Simulation summary

Calculations on a Zn atom occupying a Co lattice site in cobalt blue (CoAl2O4) (1 in 4) with vdW-DF (remark: doubtful: it includes the strain energy of another functional's geometry) yield a ΔE_sub of -1.75 eV.
Calculations on a Ga atom occupying a Si lattice site in Si2GeO6 (space group C2) (1 in 8) with PET-OMat-S+D3(BJ) (machine-learned potential) yield a ΔE_sub of 4.88 eV.
With PBE+D3(BJ), we obtain for a Sc atom occupying a W lattice site (site 2 of 2) in W3HfS8 (space group P-6m2) (1 in 9) a ΔE_sub of -0.56 eV.
Calculations on a Hg atom occupying an Al lattice site (next to 2 P and 2 Sb) in Al3PSb2 (space group Cm) (1 in 15) with PBEsol (remark: doubtful) yield a ΔE_sub of 1.09 eV.